Computed values

GaN (P63mc) at a doping level of 1.2×10²¹ cm⁻³ (2.78% substitution of N by F), periodic array of neutral dopants, at the undoped r2SCAN lattice, lowest competing form, site symmetry m by r2SCAN meta-GGA (remark: not checked against measurements) → energy relative to the preferred form with site symmetry m 0.04 eV, mean F nearest-neighbour bond length 2.228 Å, minimum nearest-neighbor bond length d_min of F 1.883 Å, longest first-neighbour distance around the fluorine atom 2.595 Å, distance of F from the ideal lattice position 1.02 Å